Formula & Space group & Case & Functional & Result \\
\hline
SiGeS4 & Pbcm & 2 + 2 superlattice & MACE-MPA-0+D3(BJ) (machine-learned potential) & atomic volume 24.6 Å³/atom \\
Sn3Mg3S4Se2 & P2/c, monoclinic & SL with (m, n) = (2, 2) & DFT (PBE) & electron effective mass 0.26 mₑ \\